formula & symmetry & system & theory & result \\
\hline
Zn4Rh2Y(100) surface & P42/mnm & 11.0 Å slab & BEEF-vdW & DOS near EF (about ±0.2 eV) 0.358 states/eV per atom \\
Cd2RaP2(11-20) surface & P-3m1 & 4.4 Å slab & HSE06 hybrid DFT & computed band gap 1.5 eV \\